Calculated properties

Ga$_{2}$Ir$_{3}$Fe in P4/mmm, no. 123, +2% biaxial strain in the (110) plane, other dimensions held; DFT-PBEsol (remark: doubtful); strain energy per atom 17.74 meV atom⁻¹
CuTi$_{3}$ in Pm-3m, no. 221, +1% biaxial strain in the (110) plane; SevenNet-0 (machine-learned potential); strain energy per atom 1.212 meV atom⁻¹; mean biaxial stress (tension positive) 1.238 GPa
Cd$_{6}$S$_{2}$SeTe$_{3}$ in P3m1, no. 156, -1% uniaxial strain along [0001]; SevenNet-l3i5 (machine-learned potential); strain energy per atom 0.505 meV atom⁻¹; uniaxial stress (tension positive) -0.505 GPa
Ag$_{3}$Sc$_{3}$Te$_{2}$Se$_{4}$ in C2/m, no. 12, +1.12% shear strain between [001] and [010]; DFT (r2SCAN); strain energy per atom 0.110 meV atom⁻¹; shear component of the stress tensor 0.135 GPa
Ni$_{2}$HfSi$_{2}$ in I4/mmm, no. 139, +1.5% uniaxial strain along [100]; PET-OMat-S (machine-learned potential); strain energy per atom 1.237 meV atom⁻¹; uniaxial stress (tension positive) 1.925 GPa
B2 ZrCu, +4.5% uniaxial strain along [111]; MEAM (force field); strain energy per atom 15.94 meV atom⁻¹; uniaxial stress (tension positive) 6.211 GPa
V$_{2}$RbCsN$_{4}$ in F-43m, no. 216, -1.2% biaxial strain in the (001) plane; DFT-PBEsol; strain energy per atom 1.925 meV atom⁻¹; mean biaxial stress (tension positive) -1.458 GPa
Sn$_{3}$Ge$_{2}$ in Cm, no. 8, +2.4% shear strain between [100] and [010]; GFN1-xTB (tight binding); strain energy per atom -0.441 meV atom⁻¹; shear component of the stress tensor -0.279 GPa
Ge$_{3}$SeTe$_{2}$ in Pmmn, no. 59, +2.4% uniaxial strain along [100], other dimensions held; DFT-PBEsol; strain energy per atom 4.497 meV atom⁻¹; uniaxial stress (tension positive) 2.567 GPa
GaRh in P2$_{1}$3, no. 198, +1% biaxial strain in the (001) plane; PET-MAD-S 1.6 (machine-learned potential); strain energy per atom 1.918 meV atom⁻¹; mean biaxial stress (tension positive) 2.148 GPa
Co$_{2}$Ta in Fd-3m, no. 227, -1.5% biaxial strain in the (001) plane; EAM (force field); strain energy per atom 4.635 meV atom⁻¹; mean biaxial stress (tension positive) -3.863 GPa
LaCrCl2F4 in I4/mmm, +1% biaxial strain in the (001) plane; MACE-MPA-0 (machine-learned potential); strain energy per atom 2.605 meV atom⁻¹; mean biaxial stress (tension positive) 1.701 GPa
BiGaIn$_{6}$ in P4/mmm, no. 123, +1.5% biaxial strain in the (100) plane; DFT (r2SCAN) (remark: doubtful); strain energy per atom 1.613 meV atom⁻¹
Sn$_{4}$AuPt$_{2}$ in R-3m, no. 166, +3% biaxial strain in the (0001) plane, other dimensions held; PET-OMat-S (machine-learned potential); strain energy per atom 22.64 meV atom⁻¹; mean biaxial stress (tension positive) 4.835 GPa
BaSr2Mg3O6 in C2, +4.5% shear strain between [100] and [010]; PET-OMat-S+D3(BJ) (machine-learned potential); strain energy per atom 3.884 meV atom⁻¹; shear component of the stress tensor 1.720 GPa
AlIn$_{3}$P$_{2}$Sb$_{2}$ in P3m1, no. 156, +1% biaxial strain in the (10-10) plane, other dimensions held; LAK; strain energy per atom 1.900 meV atom⁻¹; mean biaxial stress (tension positive) 1.164 GPa
BaLi$_{2}$SiO$_{4}$ in I-42m, no. 121, +1% biaxial strain in the (100) plane; r²SCAN+rVV10; strain energy per atom 0.879 meV atom⁻¹; mean biaxial stress (tension positive) 1.356 GPa
C$_{4}$H$_{6}$AuF$_{6}$N$_{2}$P in Pa-3, no. 205, -2% uniaxial strain along [110]; r²SCAN+D3(BJ) (remark: doubtful: the cell may not be fully relaxed); strain energy per atom 0.184 meV atom⁻¹
PdZrHfS$_{6}$ in P1, no. 1, -1% biaxial strain in the (010) plane; rev-vdW-DF2; strain energy per atom 1.720 meV atom⁻¹; mean biaxial stress (tension positive) -1.434 GPa
MoWAs₂Br₂ in P3m1, trigonal, +1% (0001) biaxial strain; PET-MAD-S 1.6+D3(BJ) (machine-learned potential); strain energy per atom 2.378 meV atom⁻¹; mean biaxial stress (tension positive) 1.807 GPa
Mn$_{2}$LaSi$_{2}$N in Cmmm, no. 65, +1% uniaxial strain along [100], other dimensions held; MACE-MPA-0 (machine-learned potential); strain energy per atom 1.239 meV atom⁻¹; uniaxial stress (tension positive) 2.738 GPa
In3Al2N2P3 in R3m, -1% biaxial strain in the (0001) plane; GAM; strain energy per atom 2.356 meV atom⁻¹; mean biaxial stress (tension positive) -1.831 GPa
Cu2GeSSe2 in Cmc21, +2.25% shear strain between [100] and [010]; DFT-PBEsol; strain energy per atom 0.957 meV atom⁻¹; shear component of the stress tensor 0.684 GPa
NbAlO$_{4}$ in P2$_{1}$2$_{1}$2, no. 18, -0.5% biaxial strain in the (100) plane; optPBE-vdW; strain energy per atom 0.633 meV atom⁻¹; mean biaxial stress (tension positive) -1.687 GPa
ZnGaInO$_{4}$ in R3m, no. 160, +1.5% shear strain between [11-20] and [1-100]; DFT-PBEsol; strain energy per atom 0.414 meV atom⁻¹; shear component of the stress tensor 0.838 GPa
SrNa$_{2}$Se$_{2}$ in P-3m1, no. 164, +1% biaxial strain in the (11-20) plane; MACE-MPA-0+D3(BJ) (machine-learned potential); strain energy per atom 1.104 meV atom⁻¹; mean biaxial stress (tension positive) 0.644 GPa
PtHf$_{2}$Zr$_{2}$Se$_{10}$ in P3m1, no. 156, +1.5% uniaxial strain along [11-20], other dimensions held; r²SCAN+rVV10; strain energy per atom 2.119 meV atom⁻¹; uniaxial stress (tension positive) 1.886 GPa
Nb2S3Te, sheet, +1.6% uniaxial strain along a shortest lattice vector, other dimensions held; PET-OMat-S (machine-learned potential); strain energy per atom 1.537 meV atom⁻¹; σ$_{2D}$ (uniaxial, tensile positive) 0.898 N/m
Ta5CoRu5Pt in Imm2, +6.75% shear strain between [010] and [001]; PET-MAD-S 1.6 (machine-learned potential); strain energy per atom 22.29 meV atom⁻¹; shear component of the stress tensor 7.041 GPa
SrGe2I6 in C2/m, -1% biaxial strain in the (001) plane; DFT (LDA); strain energy per atom 0.715 meV atom⁻¹; mean biaxial stress (tension positive) -0.315 GPa
InPbSb in P63mc, +3% biaxial strain in the (0001) plane; DFT (r2SCAN); strain energy per atom 9.910 meV atom⁻¹; mean biaxial stress (tension positive) 1.566 GPa
BaSeP$_{2}$O$_{8}$ in C2/m, no. 12, -3% biaxial strain in the (001) plane; DFT (r2SCAN); strain energy per atom 13.30 meV atom⁻¹; mean biaxial stress (tension positive) -4.915 GPa